{"formula": "nitrogen on the oxygen site with added hydrogen near the interface of a-HfO2 on a-InGaZn4O7", "case": "at a depth of 6.7 Å in amorphous InGaZn4O7 from interface 1", "xc": "HISS", "remark": "one site in one model; a metastable level in HSE06; the passivant doesn't stay bonded at the defect; the same calculation in HSE06 missed its lab check", "Fermi level above the amorphous InGaZn4O7 VBM at which charge states +1 and 0 have equal formation energy [eV]": 1.41}
{"formula": "MoOCl4 adsorbed on Ru(0001)-(2×2)-O with 0.25 ML O in hcp hollows", "case": "coverage 0.99 per nm², reacted: split into MoOCl3 (on O and Ru) and Cl (on Ru), 1 Mo-Cl bond opened", "xc": "vdW-DF2", "remark": "not checked against measurements; other products may be lower", "reactive adsorption energy relative to the gas-phase molecule (negative = exothermic) [eV]": -2.68}